r2SCAN meta-GGA gives Zr-doped InP (F-43m, 6.1×10²⁰ cm⁻³, 3.12% of In sites substituted) (periodic supercell, dopant charge state q = 0, undoped r2SCAN+rVV10 cell parameters, site point group -42m) (remark: not checked against measurements; another form is close in energy, and other methods may prefer it) a mean nearest-neighbor distance of Zr of 2.549 Å, a displacement of Zr from the lattice site of 0.00 Å, a magnetic moment per dopant of 0.93 μB, a mean nearest-neighbor distance of the replaced atom in the undoped host of 2.549 Å, a mean linear lattice strain if the cell were freed of 0.072 % and a linear lattice strain per dopant density of 1.17 Å³.